First-principles data

MgLa2Al(110) in Fm-3m, film 13.5 angstroms in thickness by r²SCAN -> E_surf 0.90 J/m^2
Pt8In(001) in I4/mmm, film 7.9 angstroms in thickness by mBEEF (remark: doubtful: it includes the strain energy of another functional's geometry) -> E_surf 1.82 J/m^2
AgAuCuSn in P21/m, (100) surface, 10.2 Å film by GGA-PBEsol -> E_surf 0.72 J/m^2
Ba2AgAuAs2 in P-6m2, (11-20) surface, 6.8 Å film by r2SCAN+SOC (remark: doubtful: it includes the strain energy of another functional's geometry) -> E_surf 0.78 J/m^2
Sc4InC2S(11-20) in P-6m2, film 5.0 angstroms in thickness by DFT-LDA (remark: doubtful: it includes the strain energy of another functional's geometry) -> E_surf 1.84 J/m^2
VIr8Ni2(100) in C2/m, film 6.5 angstroms in thickness by r²SCAN -> E_surf 2.74 J/m^2
CrRh3(100) in I4/mmm, film 7.5 angstroms in thickness by r²SCAN (remark: doubtful: it includes the strain energy of another functional's geometry) -> E_surf 2.43 J/m^2
V2Ni13(100) in P-1, film 8.5 angstroms in thickness by r²SCAN -> E_surf 2.75 J/m^2
Sr2Cu2CoO2S2(100) in I4/mmm, film 3.8 angstroms in thickness by HSE (remark: doubtful: it includes the strain energy of another functional's geometry) -> E_surf 0.60 J/m^2
MoPt2-type WPt2(010), film 9.9 angstroms in thickness by SevenNet-l3i5 (machine-learned potential) -> E_surf 2.27 J/m^2
TiTaAl(10-10) in P6_3/mmc, film 15.8 angstroms in thickness by HSE (remark: doubtful: it includes the strain energy of another functional's geometry) -> E_surf 2.66 J/m^2
AgHg2AlSe4(100) in I-42m, film 12.0 angstroms in thickness by PBEsol+D3 (remark: doubtful: it includes the strain energy of another functional's geometry) -> E_surf 0.57 J/m^2
CsBaIrH6(110) in F-43m, film 11.7 angstroms in thickness by WC (remark: doubtful: it includes the strain energy of another functional's geometry) -> E_surf 0.22 J/m^2
Pb4SnS5(11-20) in R-3m, film 6.2 angstroms in thickness by HSE (remark: doubtful: it includes the strain energy of another functional's geometry) -> E_surf 0.41 J/m^2
ordered Sn0.5Ge0.25Si0.25O2(010) in Imm2, film 9.7 angstroms in thickness by r²SCAN -> E_surf 1.13 J/m^2
Al2O3(001) in P2_1/c, film 7.5 angstroms in thickness by r²SCAN -> E_surf 1.38 J/m^2 [measured: Al2O3 (phase not stated): mean surface energy 0.905 J/m² (face)]